compound, space group, case, theory, RPBE energy relative to the mixture of competing phases [meV per atom]
NiHg, Pm-3m, compare: mixture, RPBE against the same mixture, 240